First-principles data

RPBE on rescaled r2SCAN geometries gives a single O atom inserted into amorphous W2N (in one cell, at the most stable site, with nearby atoms W 2.05, W 2.10, W 2.11, W 2.17 Å away, without zero-point energy) (remark: not checked against measurements; a cell of the glass isn't fully settled; a learned potential made the glass) a solution energy E_sol at the lowest-energy site (per atom, referenced to triplet O2 gas) of -2.85 eV.
r2SCAN predicts that a single N atom inserted into amorphous Ru50Ta50 (in one cell, at the most stable site, with nearby atoms Ta 2.09, Ta 2.12, Ta 2.13, Ta 2.15, Ru 2.16, Ru 2.40 Å away, without zero-point energy) (remark: not checked against measurements; a learned potential made the glass) has an E_sol (most stable site, per atom, vs. N2 gas) of -1.99 eV.
RPBE on rescaled r2SCAN geometries predicts that an extra C atom in amorphous Ta4N5 (mean over cells, without zero-point energy) (remark: not checked against measurements; the glass itself settled at a site, which makes this unsure; a learned potential made the glass) has a solution energy at the most stable site (per atom, from diamond) of 0.19 eV.
r2SCAN predicts that a single O atom inserted into amorphous Ti35Al15N50 (in one cell, at the most stable site, with nearby atoms Al 1.80, Al 1.89, Al 1.92, Ti 2.23 Å away, without zero-point energy) (remark: not checked against measurements; a learned potential made the glass) has a solution energy E_sol at the lowest-energy site (per atom, referenced to triplet O2 gas) of -5.60 eV.
RPBE on rescaled r2SCAN geometries gives an extra Cl atom in amorphous WSi2 (in one cell, at the most stable site, with nearby atoms W 2.38, W 2.45, Si 2.92 Å away, without zero-point energy) (remark: not checked against measurements; a site's energy may be too low, if the glass itself settled; a most stable site has a host atom moved to another place, and a lower one may have been missed; a learned potential made the glass) an E_sol (most stable site, per atom, vs. Cl2 gas) of 1.12 eV.
RPBE on rescaled r2SCAN geometries predicts that an extra H atom in amorphous Ti37Al27C36 (in one cell, at the most stable site, with nearby atoms Ti 1.92, Ti 1.99, Ti 2.03, Ti 2.22 Å away, without zero-point energy) (remark: not checked against measurements; a learned potential made the glass) has an E_sol (most stable site, per atom, vs. H2 gas) of -0.08 eV.
PBEsol on rescaled r2SCAN geometries gives a single O atom inserted into amorphous W2C (in one cell, at the most stable site, with nearby atoms W 2.07, W 2.08, W 2.12, W 2.14, W 2.19 Å away, without zero-point energy) (remark: not checked against measurements; a learned potential made the glass) a solution energy E_sol at the lowest-energy site (per atom, referenced to triplet O2 gas) of -2.05 eV.
PBEsol on rescaled r2SCAN geometries predicts that a single O atom inserted into amorphous Ti37Al27C36 (in one cell, at the most stable site, with nearby atoms Ti 1.96, Ti 1.98, Ti 2.01, Ti 2.04 Å away, without zero-point energy) (remark: not checked against measurements; the glass itself settled at a site, which makes this unsure; a site's energy may be too low, if the glass itself settled; a most stable site has a host atom moved to another place, and a lower one may have been missed; a learned potential made the glass) has a solution energy E_sol at the lowest-energy site (per atom, referenced to triplet O2 gas) of -4.44 eV.
RPBE on rescaled r2SCAN geometries predicts that a single O atom inserted into amorphous W4N (in one cell, at the most stable site, with nearby atoms W 2.05, W 2.06, W 2.10, W 2.16 Å away, without zero-point energy) (remark: not checked against measurements; a learned potential made the glass) has a solution energy E_sol at the lowest-energy site (per atom, referenced to triplet O2 gas) of -2.37 eV.
PBEsol on rescaled r2SCAN geometries predicts that a single C atom inserted into amorphous Ta2N (in one cell, at the most stable site, with nearby atoms Ta 2.24, Ta 2.28, Ta 2.31, Ta 2.37, Ta 2.40, Ta 2.41, Ta 2.54 Å away, without zero-point energy) (remark: not checked against measurements; a learned potential made the glass) has a solution energy at the most stable site (per atom, from diamond) of -1.16 eV.
r2SCAN gives an extra F atom in amorphous Ta36Si14N50 (in one cell, at the most stable site, with nearby atoms Ta 2.05, Ta 2.19, N 2.42 Å away, without zero-point energy) (remark: not checked against measurements; a learned potential made the glass) an E_sol (most stable site, per atom, vs. F2 gas) of -4.17 eV.
r2SCAN gives a single Cl atom inserted into amorphous Ta4N5 (in one cell, at the most stable site, with nearby atoms Ta 2.40, Ta 2.50, N 2.52, Ta 2.52, N 2.69, N 2.72, Ta 2.82, Ta 2.95 Å away, without zero-point energy) (remark: not checked against measurements; a most stable site has a host atom moved to another place, and a lower one may have been missed; a learned potential made the glass) an E_sol (most stable site, per atom, vs. Cl2 gas) of -0.42 eV.